N vacancy decorated with 2 H atoms in the interfacial region of Si3N4 on the polar faces of GaN, depth 6.0 Å in the GaN, N-polar (000-1) face against Si3N4, interface 2 by DFT (r2SCAN) (remark: one site in one model; not checked against measurements) -> binding energy of 2 H relative to free atoms (positive = bound), in charge state +1 before and after 4.33 eV, binding energy of 2 H relative to free atoms (positive = bound), in charge state 0 before and after 4.02 eV, binding energy of 2 H relative to free atoms (positive = bound), in charge state -1 before and after 4.22 eV, binding energy relative to 2 atomic H (positive if bound), EF = E_VBM + Eg of GaN 4.33 eV
O vacancy with 2 added H atoms near the amorphous Hf0.5Zr0.5O2/amorphous SiO2 interface, 1.2 angstroms inside the Hf0.5Zr0.5O2 (amorphous) from interface 1 by hybrid DFT (HSE06) (remark: one site in one model; a nearby site is lower; a lower state of another sort isn't counted; a lower structure may be missing; not checked against measurements) -> binding energy of 2 H relative to free atoms (positive = bound), in charge state +2 before and after 4.88 eV, binding energy of 2 H relative to free atoms (positive = bound), with the Fermi level at midgap of amorphous Hf0.5Zr0.5O2 4.88 eV
oxygen-vacancy complex with 2 hydrogen atoms near the interface of Al2O3-capped 4H-SiC(0001), in a-Al2O3 0.8 Å from interface 1, the Si-face 4H-SiC(0001)/a-Al2O3 interface by HISS (remark: one site in one model; includes a wider rearrangement of the stack; not checked against measurements) -> binding energy of 2 H relative to free atoms (positive = bound), in charge state 0 before and after 4.60 eV, binding energy (positive if bound) relative to 2 free H atoms (Fermi level at mid-gap of 4H-SiC) 5.27 eV, binding energy (positive if bound) relative to 2 free H atoms (Fermi level at the CBM of 4H-SiC) 4.60 eV
V_O + 2H defect close to the HfO2/Ge(001) interface, 0.4 Å inside the amorphous HfO2 layer from interface 1, the top (001) Ge face by DFT (r2SCAN) (remark: one site in one model; includes a wider rearrangement of the stack; its rebonding leaves an atom further out short of a bond; not checked against measurements) -> binding energy of 2 H relative to free atoms (positive = bound), in charge state -1 before and after 4.76 eV, binding energy of 2 H relative to free atoms (positive = bound), in charge state -2 before and after 4.63 eV
vacant Si site holding 2 added H near the interface between amorphous SiO2 and the amorphous InGaZnO4 beneath it, 1.8 angstroms inside the SiO2 (amorphous) from interface 1 by DFT (r2SCAN) (remark: one site in one model; includes a wider rearrangement of the stack; an unsure charge correction; not checked against measurements) -> binding energy of 2 H relative to free atoms (positive = bound), in charge state -2 before and after 9.33 eV, total binding energy with respect to 2 isolated H atoms (positive = stable), Fermi level at the a-InGaZnO4 conduction band edge 9.12 eV
O vacancy with added 2 H near the interface of SiO2 on the polar faces of 4H-SiC (model 3), in a-SiO2 0.8 Å from interface 1, the Si-face 4H-SiC(0001)/a-SiO2 interface by DFT (r2SCAN) (remark: one site in one model; the carrier is trapped on other atoms nearby; not checked against measurements) -> binding energy of 2 H relative to free atoms (positive = bound), in charge state -1 before and after 5.17 eV
an O vacancy with added 2 H near the interface of amorphous La2O3 on amorphous SiO2, 6.0 Å into the amorphous SiO2 from interface 1 by hybrid DFT (HSE06) (remark: one site in one model; the passivant doesn't stay bonded at the defect; includes a wider rearrangement of the stack; an unsure charge correction; not checked against measurements) -> total energy gain from adding 2 free H atoms, with the Fermi level at the top of the valence band of amorphous La2O3 8.48 eV
O vacancy with 2 added H atoms near the amorphous ZrO2/amorphous Al2O3 interface, 0.1 angstroms inside the Al2O3 (amorphous) from interface 1 by hybrid DFT (HSE06) (remark: one site in one model; the defect moves or rebonds away from this site; a lower structure may be missing; a nearby site is lower; a lower state of another sort isn't counted; not checked against measurements) -> binding energy of 2 H relative to free atoms (positive = bound), in charge state +2 before and after 3.26 eV
complex of one oxygen vacancy and 2 hydrogen atoms near the interface of orthorhombic-phase HfO2(100) on amorphous SiO2, offset 0.7 Å from interface no. 1 toward the interior of the orthorhombic HfO2 by HISS (remark: one site in one model; a lower state of another sort isn't counted; the passivant doesn't stay bonded at the defect; its depth differs with its charge; not checked against measurements) -> binding energy (positive if bound) relative to 2 free H atoms (Fermi level at the VBM of orthorhombic HfO2) 11.53 eV
V_Si + 2 H near the SiO2/Si(001) interface (model 2), at a depth of 2.7 Å in the Si from interface 1 by hybrid DFT (HSE06) (remark: one site in one model; includes a wider rearrangement of the stack; not checked against measurements) -> binding energy of 2 H relative to free atoms (positive = bound), in charge state 0 before and after 6.03 eV, binding energy relative to 2 free H atoms (positive if bound), Fermi level at the VBM of Si 5.95 eV, binding energy relative to 2 free H atoms (positive if bound), Fermi level at mid-gap of Si 6.03 eV, energy gained on binding 2 isolated hydrogen atoms, Fermi level at the CBM of Si 5.54 eV
near-interface O vacancy complexed with 2 H atoms at a-Al2O3/β-Ga2O3(-201), interface 1, 3.3 Å deep in β-Ga2O3 by DFT (r2SCAN) (remark: one site in one model; not checked against measurements) -> binding energy of 2 H relative to free atoms (positive = bound), in charge state +1 before and after 3.84 eV, binding energy of 2 H relative to free atoms (positive = bound), in charge state 0 before and after 4.07 eV